Simulation summary

the reaction RuCl4* + BH2* → RuCl3* + BH2Cl* on Ru(0001) | harmonic transition-state theory on RPBE//rev-vdW-DF2 (remark: further bonds break past the saddle) | log10 of the forward rate constant in s⁻¹ (200 °C, per site at unit coverages) 7.0 | log10 of the forward rate constant in s⁻¹ (300 °C, per site at unit coverages) 8.1 | log10 of the forward rate constant in s⁻¹ (400 °C, per site at unit coverages) 8.9 | log10 of the backward rate constant in s⁻¹ (300 °C, per site at unit coverages) 8.8
gaseous Mo(NtBu)2Br2, name: dibromobis(tert-butylimido)molybdenum | ωB97M-V without VV10//ωB97X-D3(BJ) | dipole moment 4.82 D
a (110) superlattice of perovskite SrTiO3 and LaAlO3, 3 and 1 cation planes in turn, stress-free, space group Pmma, pseudocubic axes a ≤ b | PBEsol (remark: the same calculation in r2SCAN+rVV10 missed its lab check; its symmetry isn't settled; omits the quantum motion that keeps real SrTiO3 non-polar) | soft-mode frequency along a 100 cm-1 | soft-mode frequency along b 100 cm-1 | soft-mode frequency along c 70 cm-1 | soft-mode share of the ionic permittivity along a 0.28 | soft-mode share of the ionic permittivity along b 0.28 | soft-mode share of the ionic permittivity along c 0.50
CHNH2(a) → CNH2(a) + H(a) on Ti5Si3(0001)-Si/Ti | r2SCAN+rVV10//rev-vdW-DF2 (remark: not checked against measurements; run without spin, with rev-vdW-DF2's change with spin added; the program warned about an electronic state) | reaction energy (each species adsorbed separately) -0.96 eV
the reactant complex of the gas-phase abstraction NbCl5 + CH3 → NbCl4 + CH3Cl, doublet | ωB97X-D3(BJ) | Nb-Cl distance (bond that the reaction breaks) 2.30 Å | Nb-Cl Mayer bond order (bond that the reaction breaks) 1.13 | C-Cl distance (bond that the reaction forms) 3.22 Å | C-Cl Mayer bond order (bond that the reaction forms) 0.00
Ir(111), with a quarter layer of O in fcc hollows (2×2), Si atom (bonded to H and 3 Cl, and to O and Ir of the surface) of intact adsorbed SiHCl3, coverage 0.98 per nm² | RPBE ΔSCF on r2SCAN+rVV10 geometries (remark: not checked against measurements; partly dissociated, with a bond stretched by over 18%; at best metastable, as a reacted form is lower) | core-level Si 2p3/2 binding-energy shift (relative to Si bonded to H and 3 Cl in gaseous SiHCl3, after adding the adsorbate-free surface's work function) -2.81 eV
Al substituting for Ni at the Σ7 (321)[-111] symmetric tilt grain boundary in CsCl-type NiAl, substituting for Ni 0.5 Å from the boundary plane, one antisite atom per 0.92 nm² | r²SCAN (remark: not checked against measurements) | segregation energy from a substitutional site in bulk NiAl (negative if bound) -0.52 eV
the gas-phase ion-pair formation e⁻ + GaMe2(NSi2H6) → GaMe(NSi2H6)⁺ + CH3⁻ + e⁻ | r2SCAN-D4//ωB97X-D3(BJ) (remark: not checked against measurements) | thermochemical threshold energy at 0 K 9.46 eV